an unsupported 3-cation-layer (010) slab cleaved from ferroelectric o-Hf₀.₅Zr₀.₅O₂ (Pca21) (c-axis polarization, alternating hafnium and zirconium planes, uncovered surfaces) was studied in r²SCAN+rVV10 (remark: this method missed its lab check; it may have no barrier to the lower form; only metastable), where its expansion (+) or contraction (−) of the 1–2 cation layer spacing relative to bulk (numbering starts at the face with the higher vacuum level) equals -0.9 % and its expansion (+) or contraction (−) of the 2–3 cation layer spacing relative to bulk (numbering starts at the face with the higher vacuum level) equals -1.9 %.